Calculated properties

We ran G0W0+BSE on rutile (titanium dioxide) and found that its EB of the lowest-lying direct exciton is 0.247 eV and its n at 589 nm including e–h interaction is 2.641. Experimentally, it has an exciton binding energy of 4 meV, or 0.004 eV (rutile) and a refractive index of 2.6 (rutile, single crystal, at 1000 nm). When mercuric chloride [P-3m1, trigonal] is calculated with G0W0+BSE, the EB of the lowest-lying direct exciton is 0.624 eV and the n at 589 nm including e–h interaction is 2.194. Experiment gives HgCl2 (Pnma) a refractive index of 1.859 (at 589 nm, 298 K). We ran HSE06+BSE on Ca4TiSiO8 [Cmmm, orthorhombic] and found that its EB of the lowest-lying direct exciton is 0.646 eV and its n at 589 nm including e–h interaction is 2.142. We ran HSE06+BSE on NaBaLaBr6 [P3, trigonal] (remark: doubtful) and found that its EB of the lowest-lying direct exciton is 0.976 eV, its first bright exciton energy EX is 4.393 eV and its n at 589 nm including e–h interaction is 2.049. We ran HSE06+BSE on zircon-type hafnium silicate (biaxially strained by +0.5% in the (001) plane) (remark: doubtful: the k-points may have missed a band edge, or a crossing of bands) and found that its EB of the lowest-lying direct exciton is 1.071 eV. We ran HSE06+BSE on LN-type zinc metatitanate ([0001] axis strained uniaxially by +1.2%) and found that its EB of the lowest-lying direct exciton is 0.486 eV, its first bright exciton energy EX is 4.215 eV and its n at 589 nm including e–h interaction is 2.429. We ran G0W0+BSE on C2H2N2O [Pnma] (at 3 GPa) and found that its EB of the lowest-lying direct exciton is 2.776 eV, its first bright exciton energy EX is 6.117 eV and its n at 589 nm including e–h interaction is 1.669. When SrAg2C2O6 [P-3, trigonal] is calculated with HSE06+BSE, the EB of the lowest-lying direct exciton is 1.220 eV, the first bright exciton energy EX is 3.503 eV and the n at 589 nm including e–h interaction is 1.822. We ran HSE06+BSE on C4H8N2O4 [C2/m, monoclinic] and found that its EB of the lowest-lying direct exciton is 2.795 eV and its first bright exciton energy EX is 3.582 eV. We ran HSE06+BSE on Na3CrH6 [C2/m] (-0.5% biaxial strain in the (001) plane) and found that its EB of the lowest-lying direct exciton is 2.679 eV, its first bright exciton energy EX is 3.832 eV and its onset energy of strong light absorption (abs. coeff. 10/μm) is 3.712 eV. We ran HSE06+BSE on BeO [P42/mnm] (-3% uniaxial strain along [100], other dimensions held) and found that its EB of the lowest-lying direct exciton is 0.695 eV, its first bright exciton energy EX is 8.751 eV and its n at 589 nm including e–h interaction is 1.752. In the lab, unstrained BeO (hexagonal, P63mc) shows a refractive index of 1.719 (293 K). In the lab, unstrained BeO (wurtzite, P63mc) shows an exciton binding energy of 175 meV. When ScCsSe2O8 [P-3m1, trigonal] is calculated with HSE06+BSE, the EB of the lowest-lying direct exciton is 2.000 eV and the n at 589 nm including e–h interaction is 1.728.